First-principles data

When Ca2ZrTiSi2O10 (P-1) is calculated with r²SCAN, the electron occupation of the 4d subshell per zirconium atom is 1.7, the occupied Zr 4d band centre relative to the VBM is -2.99 eV, the electron occupation of the 3d subshell per titanium atom is 1.9, the occupied Ti 3d band centre relative to the VBM is -2.85 eV, the electron occupation of the 3p subshell per silicon atom is 0.9 and the occupied Si 3p band centre relative to the VBM is -3.92 eV.

We ran r²SCAN on tetragonal InGe2NbO8 (I-4m2) and found that its electron occupation of the 5s subshell per indium atom is 0.5, its occupied In 5s band centre relative to the VBM is -4.90 eV, its electron occupation of the 5p subshell per indium atom is 0.7, its occupied In 5p band centre relative to the VBM is -3.28 eV, its electron occupation of the 4s subshell per germanium atom is 0.5 and its occupied Ge 4s band centre relative to the VBM is -6.87 eV.

When tetragonal Hf2CoPdCu2Al2 (P-4m2) is calculated with r²SCAN, the electron occupation of the 5d subshell per hafnium atom is 3.3, the DOS-weighted average of E − EF over occupied Hf 5d states is -2.77 eV, the electron occupation of the 3d subshell per cobalt atom is 7.8, the DOS-weighted average of E − EF over occupied Co 3d states is -2.37 eV, the electron occupation of the 4d subshell per palladium atom is 9.2 and the DOS-weighted average of E − EF over occupied Pd 4d states is -4.04 eV.

We ran r2SCAN+rVV10 on C15H15BrN4 (P21/m) and found that its electron occupation of the 4p subshell per bromine atom is 5.7 and its occupied Br 4p band centre relative to the VBM is -0.13 eV.

We ran r2SCAN+rVV10 on orthorhombic Na2LiGaBr4 (Imma) and found that its electron occupation of the 4s subshell per gallium atom is 1.9, its occupied Ga 4s band centre relative to the VBM is -2.94 eV, its electron occupation of the 4p subshell per gallium atom is 1.0, its electron occupation of the 4p subshell per bromine atom is 5.6 and its occupied Br 4p band centre relative to the VBM is -2.60 eV.

When tetragonal Ca2BeSi2O7 (P-421m) is calculated with r²SCAN, the electron occupation of the 3p subshell per silicon atom is 0.9, the occupied Si 3p band centre relative to the VBM is -3.83 eV, the electron occupation of the 2p subshell per oxygen atom is 5.2 and the occupied O 2p band centre relative to the VBM is -2.21 eV.

When monoclinic BaCoCr2O8 (C2/m) is calculated with r2SCAN+U, the electron occupation of the 5p subshell per barium atom is 5.9, the occupied Ba 5p band centre relative to the VBM is -11.08 eV, the electron occupation of the 3d subshell per cobalt atom is 7.1, the occupied Co 3d band centre relative to the VBM is -2.69 eV, the electron occupation of the 3d subshell per chromium atom is 3.9 and the occupied Cr 3d band centre relative to the VBM is -4.52 eV.

When monoclinic Sc2Mn3Co (C2/m) is calculated with r²SCAN, the electron occupation of the 3d subshell per scandium atom is 2.0, the DOS-weighted average of E − EF over occupied Sc 3d states is -1.64 eV, the electron occupation of the 3d subshell per manganese atom is 5.7, the DOS-weighted average of E − EF over occupied Mn 3d states is -2.81 eV, the electron occupation of the 3d subshell per cobalt atom is 7.9 and the DOS-weighted average of E − EF over occupied Co 3d states is -1.70 eV.

When K2Co(C2O4)2·6H2O (P21/c) is calculated with r2SCAN+U+rVV10, the electron occupation of the 2p subshell per carbon atom is 1.9, the occupied C 2p band centre relative to the VBM is -6.80 eV, the electron occupation of the 2p subshell per oxygen atom is 4.9 and the occupied O 2p band centre relative to the VBM is -3.96 eV.

When monoclinic SrAg2SnF8 (P2/m) is calculated with r²SCAN, the electron occupation of the 2p subshell per fluorine atom is 5.7 and the occupied F 2p band centre relative to the VBM is -4.28 eV.

When tetragonal Ca2Rh3PdSn4 (P-4m2) is calculated with r²SCAN, the electron occupation of the 4d subshell per rhodium atom is 8.6, the DOS-weighted average of E − EF over occupied Rh 4d states is -2.41 eV, the electron occupation of the 4d subshell per palladium atom is 9.4, the DOS-weighted average of E − EF over occupied Pd 4d states is -3.48 eV, the electron occupation of the 5s subshell per tin atom is 1.4 and the DOS-weighted average of E − EF over occupied Sn 5s states is -7.88 eV.

When Ta5Nb4Sn2 (P-1) is calculated with r²SCAN, the electron occupation of the 5p subshell per tin atom is 2.8 and the DOS-weighted average of E − EF over occupied Sn 5p states is -3.66 eV.

We ran r2SCAN+rVV10 on monoclinic ordered Sn0.625Ge0.375Br2 (Cm) and found that its electron occupation of the 4p subshell per bromine atom is 5.3 and its occupied Br 4p band centre relative to the VBM is -2.38 eV.

We ran r²SCAN on hexagonal YPbH (P-6m2) and found that its electron occupation of the 4d subshell per yttrium atom is 2.0, its DOS-weighted average of E − EF over occupied Y 4d states is -2.78 eV, its electron occupation of the 6s subshell per lead atom is 1.6, its DOS-weighted average of E − EF over occupied Pb 6s states is -8.60 eV, its electron occupation of the 6p subshell per lead atom is 2.6 and its DOS-weighted average of E − EF over occupied Pb 6p states is -1.95 eV.

When monoclinic TaNiSi (P21/m) is calculated with r²SCAN, the electron occupation of the 5d subshell per tantalum atom is 4.2, the DOS-weighted average of E − EF over occupied Ta 5d states is -3.14 eV, the electron occupation of the 3d subshell per nickel atom is 8.8, the DOS-weighted average of E − EF over occupied Ni 3d states is -2.82 eV, the electron occupation of the 3p subshell per silicon atom is 3.1 and the DOS-weighted average of E − EF over occupied Si 3p states is -4.51 eV.

When monoclinic Ag3PuCl2F6 (C2/m) is calculated with r2SCAN+U, the electron occupation of the 4d subshell per silver atom is 9.9, the DOS-weighted average of E − EF over occupied Ag 4d states is -1.77 eV, the electron occupation of the 6d subshell per plutonium atom is 1.2, the DOS-weighted average of E − EF over occupied Pu 6d states is -5.49 eV, the electron occupation of the 5f subshell per plutonium atom is 4.4 and the DOS-weighted average of E − EF over occupied Pu 5f states is -3.61 eV.